First-principles data

[PBEsol+DMFT] NbSnS2Se2 in P-3m1, +1% biaxial strain in the (0001) plane, other dimensions held: largest persistent d-electron local moment in the paramagnet = 0.216 μ_B, instantaneous d-shell moment (maximum over sites) = 1.715 μ_B, QP mass enhancement = 1.158
[PBEsol+DMFT] tetragonal CrLaCl2F4 in I4/mmm, No. 139: largest persistent d-electron local moment in the paramagnet = 2.953 μ_B, instantaneous d-shell moment (maximum over sites) = 3.060 μ_B
[PBEsol+DMFT] trigonal Sn3V2S6Se4 in P3m1, No. 156, +3% uniaxial strain along [11-20], other dimensions held: largest persistent d-electron local moment in the paramagnet = 1.088 μ_B, instantaneous d-shell moment (maximum over sites) = 1.983 μ_B, QP mass enhancement = 2.168
[PBEsol+DMFT] tetragonal NiBa2As2 in I4/mmm, No. 139: largest persistent d-electron local moment in the paramagnet = 1.023 μ_B, instantaneous d-shell moment (maximum over sites) = 1.126 μ_B